- diffusion of Sn along the Cu(111)–α-quartz SiO2(0001) coincidence boundary, SiO2 being O-terminated, matched at 4:1 surface cells, rotated by 0°, SiO2 strained by 2.8% and 2.8%: r2SCAN (remark: this method missed its lab check; an idealized interface) Sn_Cu–V_Cu pair migration barrier along [-101] 1.52 eV, Sn_Cu–V_Cu pair migration barrier along [1-21] 1.52 eV, Sn interstitial(cy) migration barrier along [-101] 1.32 eV, Sn interstitial(cy) migration barrier along [1-21] 1.32 eV
- Sn atom migration along the coincidence-matched Cu(111)/TiN(111) heterointerface with N-terminated TiN, matched at 4:3 surface cells, rotated by 30°, TiN strained by -2.4% and -2.4%: r2SCAN (remark: this method missed its lab check; an idealized interface) Sn_Cu–V_Cu pair migration barrier along [-101] 1.14 eV, Sn_Cu–V_Cu pair migration barrier along [1-21] 1.14 eV